Simulation summary

Formula, System, Functional, Remark, "Average W 4f core-level shift in the initial-state approximation, relative to the mean binding energy inside the electrode [eV]", "W 4f ΔBE (initial state, min) vs. the electrode-interior average [eV]", Maximum initial-state W 4f core-level shift relative to the mean line inside the electrode [eV]
orthorhombic Hf0.5Zr0.5O2 between W(001) electrodes, "model's 2 W atoms bonded to eight W, one Hf and one O in the electrode in a stack", PBEsol on r2SCAN geometries, atoms' shifts narrowly missed their lab check; one small model of the interface, 0.02, -0.09, 0.13